According to HSE, Ge4 S5 Te3 (space group P3m1, no. 156) (remark: doubtful: it includes the strain energy of another functional's geometry) has a formation energy per atom of -0.03 eV atom⁻¹.
At the LDA level, As1 Li1 Ru1 (space group P-62m, no. 189) shows a formation energy per atom of -0.40 eV atom⁻¹.
According to AM05, Ga2 La1 Sc2 (space group I4/mmm, no. 139) has a formation energy per atom of -0.51 eV atom⁻¹.
At the GGA-PBEsol level, In2 Mg1 O6 Zn2 (space group R3m, no. 160) shows a formation energy per atom of -1.69 eV atom⁻¹.
According to r²SCAN, rubidium hafnium chloride (space group R-3, no. 148) has a formation energy per atom of -2.30 eV atom⁻¹.
According to PET-MAD-S 1.6 (machine-learned potential), Al1 Ga3 P2 Sb2 (space group Pm, no. 6) has a formation energy per atom of -0.34 eV atom⁻¹.
At the r²SCAN level, Al1 Ga3 N1 P2 Sb1 (space group Pmm2, no. 25) shows a formation energy per atom of -0.40 eV atom⁻¹.
According to HSE, Au1 Sc1 Te2 (space group R-3m, no. 166) has a formation energy per atom of -0.90 eV atom⁻¹.
According to MS-PBEl, Cd1 La1 Y2 (space group Pmm2, no. 25) (remark: doubtful: it includes the strain energy of another functional's geometry) has a formation energy per atom of -0.09 eV atom⁻¹.
According to PET-MAD-S 1.6 (machine-learned potential), Hf2 S2 Se3 Te1 Zr1 (space group Cm, no. 8) (remark: doubtful: it includes the strain energy of another functional's geometry) has a formation energy per atom of -1.56 eV atom⁻¹.
At the PET-OMat-S (machine-learned potential) level, Br1 Mg1 P1 Se2 (space group C2/m, no. 12) shows a formation energy per atom of -0.69 eV atom⁻¹.
According to r²SCAN, Zr3Te (space group P4/mmm) has a formation energy per atom of 0.20 eV atom⁻¹.
At the r²SCAN level, C2 Nb3 P2 Ta1 (space group P3m1, no. 156) shows a formation energy per atom of -0.91 eV atom⁻¹.
At the HSE level, SrAuAs (space group P63/mmc) shows a formation energy per atom of -1.01 eV atom⁻¹.
At the PET-OMAD-S (machine-learned potential) level, Al1 Au1 Cu6 (space group P-6m2, no. 187) shows a formation energy per atom of -0.10 eV atom⁻¹.
According to r2SCAN+rVV10, N1 Nb1 V1 (space group P31m, no. 157) has a formation energy per atom of -1.10 eV atom⁻¹.